We ran DFT-r2SCAN on O substituting for N at the Σ7 (21-30) twin boundary in WC-type TaN (N substitutional site, 2.4 Å off the boundary plane, 1 solute/0.90 nm²) (remark: not checked against measurements) and found that its E_seg relative to a substitutional site in bulk TaN (negative if bound) is -0.86 eV.